A F(O)-V(Al) pair in α-alumina (in its lowest form at each charge) was studied in HSE (remark: its two charges lie on unlike sites or axes; not checked against measurements), where its double acceptor level (−1/−2) above E_v equals 1.73 eV, its dε(-1/-2)/dP, referenced to the VBM equals 5 meV/GPa and its pressure coefficient of E_C − ε(-1/-2) equals 46 meV/GPa.

a vacancy of B beside a vacancy of N in free-standing monolayer h-BN was studied in dielectric-dependent range-separated hybrid r2SCAN (remark: an unsure charge correction; such values missed their lab check), where its double acceptor level (−1/−2) above E_v equals 7.62 eV and its (-1/-2) transition level referenced to vacuum equals -0.23 eV.

Within dielectric-dependent range-separated hybrid r2SCAN, Nb-for-Hf substitution in a freestanding 1T-phase HfSe2 monolayer (remark: depends on the cell's size; such values missed their lab check) is found to have a double acceptor level (−1/−2) above E_v of 1.86 eV, a double acceptor level (−1/−2) below E_c of 0.19 eV and a (-1/-2) transition level referenced to vacuum of -4.63 eV.

Within PBEsol on r2SCAN geometries, an extra Co atom in amorphous Al2O3 (mean over cells' lowest sites) (remark: not checked against measurements; a learned potential made the glass; this method may prefer other sites) is found to have a donor level (+1/0) above E_v of 3.05 eV and an acceptor level (0/−1) above E_v of 3.21 eV.

Within dielectric-dependent range-separated hybrid r2SCAN, N_Si defect in a free-standing WSi2N4 monolayer (remark: such values missed their lab check) is found to have an acceptor level (0/−1) above E_v of 1.23 eV, an acceptor level (0/−1) below E_c of 2.03 eV and a (0/-1) transition level referenced to vacuum of -4.56 eV.

Within DD-r2SCAN, Se(O) in monoclinic hafnium oxide (on the O site with 4 Hf neighbours at a mean 2.20 Å, net spin 0 μB at charge +4 and 1 μB at charge +3, in a metastable form at charge +3) (remark: it has rearranged away from the named sites; one charge is never the lowest (negative U); an unsure charge correction) is found to have a transition level (+4/+3) above E_v of 2.99 eV and a transition level (+4/+3) below E_c of 3.59 eV.

Ru(Zn) in zinc telluride was studied in G0W0 from r2SCAN + r2SCAN+rVV10 relaxation energies (remark: spin-orbit coupling matters here, and is left out; less sure for a partly filled d or f shell; a charge may not be stable; not converged with the cell's size; not checked against measurements), where its double donor level (+2/+1) above E_v equals 0.38 eV.

Substitutional vanadium in carbon (space group Fd-3m) was studied in DD-RSH-CAM (remark: less sure for a partly filled d or f shell; this method missed its lab check), where its donor level (+1/0) above E_v equals 1.37 eV, its donor level (+1/0) below E_c equals 4.19 eV, its acceptor level (0/−1) above E_v equals 3.05 eV and its acceptor level (0/−1) below E_c equals 2.51 eV.

Within DD-RSH-CAM, Mg(Ga) in gallium nitride (remark: this method missed its lab check) is found to have an acceptor level (0/−1) above E_v of 0.68 eV and an acceptor level (0/−1) below E_c of 2.95 eV. As measured, GaN (P63mc) has a defect level above the valence band of 150 meV (for Mg, acceptor, thermal activation energy, Hall effect) and a defect level below the conduction band of 0.355 eV (for Mg, trap from generic Mg-related defect, not the shallow acceptor).

Pd on Si's site in alpha-Si3N4 (space group P31c) (on the 6c site with 4 N neighbours at a mean 1.74 Å) was studied in HSE (remark: less sure for a partly filled d or f shell; a charge may not be stable; the host's gap may be too narrow), where its triple acceptor level (−2/−3) above E_v equals 4.46 eV, its triple acceptor level (−2/−3) below E_c equals 1.68 eV, its transition level (−3/−4) above E_v equals 4.59 eV and its transition level (−3/−4) below E_c equals 1.54 eV.

Within HSE, Au(Ga) in gallium phosphide (net spin 3 μB at charge +1 and 2 μB at charge 0) (remark: the spin is unsure) is found to have a donor level (+1/0) above E_v of 0.07 eV and a donor level (+1/0) below E_c of 2.19 eV.

A Ge(Al)-V(Al) pair in aluminum nitride (in its lowest form at each charge) was studied in DD-r2SCAN (remark: not checked against measurements), where its double acceptor level (−1/−2) above E_v equals 3.01 eV, its dε(-1/-2)/dP, referenced to the VBM equals 11 meV/GPa and its pressure coefficient of E_C − ε(-1/-2) equals 33 meV/GPa.

Within PBEsol on r2SCAN geometries, an added aluminum atom in amorphous SiOₓ at x = 1.5 (mean over cells' lowest sites) (remark: not checked against measurements; the glass is a bond-switching model) is found to have a donor level (+1/0) above E_v of 1.29 eV.

Ge on S's site in free-standing monolayer GeS (puckered) was studied in dielectric-dependent range-separated hybrid r2SCAN (remark: the same atoms are lower as another defect; such values missed their lab check), where its donor level (+1/0) above E_v equals 0.69 eV, its donor level (+1/0) below E_c equals 2.77 eV, its (+1/0) transition level referenced to vacuum equals -5.45 eV, its acceptor level (0/−1) above E_v equals 2.14 eV, its acceptor level (0/−1) below E_c equals 1.32 eV and its (0/-1) transition level referenced to vacuum equals -4.00 eV.

Within HSE, interstitial W in rutile GeO2 (space group P42/mnm) (remark: a lower state may be missing; spin-orbit coupling matters here, and is left out; less sure for a partly filled d or f shell; the host's gap may be too narrow; this method missed its lab check) is found to have a triple donor level (+3/+2) above E_v of 2.75 eV and a triple donor level (+3/+2) below E_c of 1.05 eV.

Within r2SCAN with HSE06 band edges, La(Ta) in B-tantalum pentoxide (remark: less sure for a partly filled d or f shell; the carriers may be the host's own; a charge may not be stable; the host's gap is unsure) is found to have a transition level (+4/+2) above E_v of 0.61 eV and a transition level (+4/+2) below E_c of 4.13 eV.

As(C) in boron carbide (space group Cm) (on the 2a site with 6 B neighbours at a mean 1.74 Å) was studied in G0W0 from r2SCAN + r2SCAN relaxation energies (remark: the host's gap may be too narrow; not converged with the cell's size; not checked against measurements), where its transition level (+1/−1) above E_v equals 3.23 eV.

Zn(i) in germanium (net spin 0 μB at charge +2 and 1 μB at charge +1) was studied in HSE, where its double donor level (+2/+1) above E_v equals 0.08 eV and its double donor level (+2/+1) below E_c equals 0.71 eV.

Pt on Ti's site in anatase TiO2 (space group I41/amd) was studied in r2SCAN with HSE06 band edges (remark: spin-orbit coupling matters here, and is left out; less sure for a partly filled d or f shell; a charge may not be stable; the host's gap is unsure), where its double donor level (+2/+1) above E_v equals 1.11 eV, its double donor level (+2/+1) below E_c equals 2.52 eV, its donor level (+1/0) above E_v equals 1.30 eV and its donor level (+1/0) below E_c equals 2.33 eV.

substitutional W on the Se site in freestanding 2H-WSe2 monolayer was studied in HSE (remark: such values missed their lab check), where its double donor level (+2/+1) above E_v equals -0.46 eV, its double donor level (+2/+1) below E_c equals 2.54 eV, its (+2/+1) transition level referenced to vacuum equals -5.94 eV, its donor level (+1/0) above E_v equals 0.67 eV, its donor level (+1/0) below E_c equals 1.41 eV and its (+1/0) transition level referenced to vacuum equals -4.81 eV.

Within DD-PBE0 on r2SCAN geometries, an extra La atom in amorphous SiOₓ with x = 1.5 (mean over cells' lowest sites) (remark: not checked against measurements; the glass is a bond-switching model) is found to have a transition level (+3/+1) above E_v of 1.78 eV and a donor level (+1/0) above E_v of 3.79 eV.

Within dielectric-dependent range-separated hybrid r2SCAN, an adatom of Cl on free-standing monolayer 1T-SnSe2 (remark: such values missed their lab check) is found to have a transition level (+1/−1) above E_v of 1.44 eV, a transition level (+1/−1) below E_c of 0.93 eV and a (+1/-1) transition level referenced to vacuum of -5.61 eV.

Within HSE, As on O's site in HfZrO4 (space group P-1) (an ordered alloy, on the 2i site with 1 Hf + 2 Zr + 1 O neighbours at a mean 2.20 Å) (remark: the host's gap may be too narrow; not checked against measurements) is found to have a transition level (+3/+1) above E_v of 2.78 eV, a transition level (+3/+1) below E_c of 2.67 eV, a transition level (+1/−1) above E_v of 3.55 eV and a transition level (+1/−1) below E_c of 1.90 eV.

Within HISS, Zn on In's site in InGaZnO4 (space group P2/m) (with its cations ordered, on the In site with 6 O neighbours at a mean 2.19 Å, net spin 2 μB at charge +1 and 1 μB at charge 0) (remark: this method missed its lab check) is found to have a donor level (+1/0) above E_v of 0.69 eV and a donor level (+1/0) below E_c of 3.35 eV.